Calculations on PbGeAs2 [R3m] with LDA yield a lowest zone-centre optic mode frequency (negative when imaginary) of 37.85 cm^-1. With PBEsol, we obtain for rhombohedral LaAlO3 [R-3c] (+2% uniaxial strain along [0001]) (remark: without LO-TO splitting) a highest Γ-point phonon frequency of 744 cm^-1. With PBEsol, we obtain for CuSn4 [Ccce] (remark: without LO-TO splitting) a highest Γ-point phonon frequency of 159 cm^-1. Calculations on Zn3GeO4 [R3m] (+1% biaxial strain in the (0001) plane) with rev-vdW-DF2 yield a strain energy E_s of 1.397 meV per atom and a mean in-plane normal stress in the tension-positive convention of 1.948 GPa.